FeZr₂Si₂ (P4/mbm)
functional: PET-OMat-S (machine-learned potential)
enthalpy of formation: -0.74 eV atom⁻¹

Al₉Ni₂TiPt₃ (R3)
functional: DFT-r2SCAN
enthalpy of formation: -0.69 eV atom⁻¹

GaIr₆Mo (P4/mmm)
functional: DFT-HSE06
enthalpy of formation: -0.37 eV atom⁻¹

CuRh₄ (R3̄m)
functional: DFT-HSE06
remark: doubtful: it includes the strain energy of another functional's geometry
enthalpy of formation: 0.03 eV atom⁻¹

Mo₂WTa₂S₁₀ (Cm), 2D sheet, number of layers: 1
functional: DFT-r2SCAN
remark: doubtful: it includes the strain energy of another functional's geometry
enthalpy of formation: -1.05 eV atom⁻¹

AlRuLa₂O₆ (R3̄)
functional: r²SCAN+D3(BJ)-ATM
remark: doubtful: it includes the strain energy of another functional's geometry
enthalpy of formation: -3.01 eV atom⁻¹

CdCa₃O₂S₂ (Pmm2)
functional: DFT-r2SCAN
enthalpy of formation: -2.32 eV atom⁻¹

ZnCd₄S₃Se₂ (Cm)
functional: DFT-HSE06
enthalpy of formation: -0.79 eV atom⁻¹

Ni2Cu3Al4In (Cm)
functional: DFT (LDA)
remark: doubtful: it includes the strain energy of another functional's geometry
enthalpy of formation: -0.29 eV atom⁻¹

Cd₃MgTe₄ (P4̄3m)
functional: DFT (LDA)
enthalpy of formation: -0.48 eV atom⁻¹

SnAgBaNaS₄ (I4̄)
functional: WC
remark: doubtful: it includes the strain energy of another functional's geometry
enthalpy of formation: -1.00 eV atom⁻¹

YLiS₂ (I4₁/amd)
functional: PET-OMAD-S (machine-learned potential)
enthalpy of formation: -1.91 eV atom⁻¹

IrAlF6 (R-3)
functional: DFT (LDA)
remark: doubtful: it includes the strain energy of another functional's geometry
enthalpy of formation: -2.57 eV atom⁻¹

La₃NPBi (P2₁/m)
functional: SOGGA
remark: doubtful: it includes the strain energy of another functional's geometry
enthalpy of formation: -1.25 eV atom⁻¹

Cu₂Pd₅Hf (I4/mmm)
functional: DFT-r2SCAN
enthalpy of formation: -0.52 eV atom⁻¹

Ba3SiS2O3 (R3m)
functional: SevenNet-0+D3(BJ) (machine-learned potential)
enthalpy of formation: -2.49 eV atom⁻¹

Ni2AlSi3 (C2221)
functional: DFT (LDA)
remark: doubtful: it includes the strain energy of another functional's geometry
enthalpy of formation: -0.53 eV atom⁻¹

Al₃Ga₃Y₂ (R3̄m)
functional: DFT-r2SCAN
enthalpy of formation: -0.51 eV atom⁻¹

TiNb2Ge (Cmcm)
functional: DFT-r2SCAN
enthalpy of formation: -0.30 eV atom⁻¹

Ba₄N₂HBr (R3̄m)
functional: PET-OMAD-S (machine-learned potential)
enthalpy of formation: -0.93 eV atom⁻¹

LaCu₄Sb₃O₄S₂Se₂ (I4mm)
functional: DFT-HSE06
enthalpy of formation: -1.06 eV atom⁻¹

GaAl₃Au₂Cu₂Ta₁₆ (I422)
functional: DFT-PBEsol
enthalpy of formation: -0.08 eV atom⁻¹

TaNa₃S₄ (I4̄2m)
functional: DFT-PBEsol
enthalpy of formation: -1.09 eV atom⁻¹

BiInRbCsI₆ (F4̄3m)
functional: DFT (LDA)
enthalpy of formation: -1.16 eV atom⁻¹

Mn2Fe5Al (I4/mmm)
functional: DFT-HSE06
remark: doubtful: it includes the strain energy of another functional's geometry
enthalpy of formation: 0.47 eV atom⁻¹

SnNb₃Hf₃Si (R3̄)
functional: DFT-PBEsol
enthalpy of formation: -0.28 eV atom⁻¹

SrMg2Rh2 (I4/mmm)
functional: DFT-PBEsol
enthalpy of formation: -0.23 eV atom⁻¹

Rh₃CoY₂B₄C₂ (C222)
functional: SevenNet-0 (machine-learned potential)
enthalpy of formation: -0.59 eV atom⁻¹

In₅YCa₄ (P4/mmm)
functional: r²SCAN+D3(BJ)+SOC
remark: doubtful: it includes the strain energy of another functional's geometry
enthalpy of formation: -0.61 eV atom⁻¹

CoSe2 (C2/m)
functional: DFT-HSE06
remark: doubtful: it includes the strain energy of another functional's geometry
enthalpy of formation: -0.29 eV atom⁻¹
experiment: CoSe2 (Pa-3): formation enthalpy = -105.5 kJ/mol (298.15 K, selected mean of calorimetric and electrochemical cell values)

Ti3Co5Al2 (P4/mmm)
functional: DFT-r2SCAN
remark: doubtful
enthalpy of formation: -0.50 eV atom⁻¹

Cu₂K₄AsSb (Amm2)
functional: PET-OMat-S (machine-learned potential)
enthalpy of formation: -0.34 eV atom⁻¹